DFT results

With DFT-PBEsol, we obtain for PbMg2S2Se [Cmc21, no. 36] (remark: without LO-TO splitting) a highest zone-center phonon frequency of 360 cm⁻¹. With SCAN, we obtain for RuRh2Pd [P4/mmm, no. 123] a volume of 13.8 Å³ per atom. With DFT-r2SCAN, we obtain for Ca2Ta2O7 (calcium pyrotantalate) [Fd-3m, no. 227] (-4.5% uniaxial strain along [111], other dimensions held) a lowest optical phonon at the zone centre (negative if imaginary) of 39.35 cm⁻¹, a mean electronic relative permittivity of 4.515, a long-wavelength refractive index (mean over directions) of 2.125 and a birefringence (extraordinary less ordinary index) of -0.023. Calculations on PtAl4Ga [P4/mmm, no. 123] with DFT-PBEsol yield an elastic constant C33 of 140.1 GPa, an elastic constant C44 of 65.25 GPa, a Drude plasma energy (mean over directions) of 5.407 eV, a Drude plasma energy (in the basal plane) of 5.628 eV, a Drude plasma energy (along c) of 4.934 eV and a resistivity times mean free path, ρλ (mean over directions) of 15.31 10⁻¹⁶ Ω m².